Computed values

ZnMn4O8 (0001) (R-3m), terminated by a half layer of Zn, with 4 O beneath
functional: r2SCAN
work function: 5.26 eV

LaPd5 (10-10) (P6/mmm), LaPd-terminated, with Pd beneath
functional: r2SCAN
work function: 3.09 eV

Y2CoB10 (Pbam), (010) surface, ending in B over Co
functional: r2SCAN
work function: 4.61 eV

Mg2Pd3Sn (0001) (P-3m1), terminated by a half layer of Pd, with Sn beneath
functional: r2SCAN
work function: 4.52 eV

FePSe (001) (P21/c), P-terminated, with Se beneath
functional: r2SCAN
work function: 5.01 eV

L10 VIr (001) (P4/mmm), V-terminated, with Ir beneath
functional: r2SCAN
work function: 4.28 eV

Fe4AgAl5 (100) (P4/mmm), Fe4Ag-terminated, with 5 Al beneath
functional: r2SCAN
work function: 4.21 eV

YPt2Si2 (100) (P4/nmm), YPt2Si2-terminated, with YPt2Si2 beneath
functional: r2SCAN
work function: 4.32 eV